DFT results

formula & symmetry & system & theory & remark & substitution energy [eV] \\
\hline
ordered Mg0.5Zn0.5SnAs2 & No. 82 & Sn-site Pb (Pb_{Sn}) (site 1 of 2), 1 of 10 replaced & MS2 & doubtful: it includes the strain energy of another functional's geometry & 0.78 \\